Crystal & Case & Method & Remark & net charge on C from ground-state IAO population analysis [e] \\
\hline
SiO$_2$/4H-SiC(1$\bar{1}$00) & C atom (bonded to 1 C at 1.50 Å and 3 Si at 1.92 to 1.98 Å; bonded to the added C; 1.4 Å into the 4H-SiC from the interface) at C on Si's site (charge +1; spin moment 1 μB; 2.3 Å into the 4H-SiC from the interface) in a stack & HSE06 hybrid DFT & one small model of the interface & -0.77 \\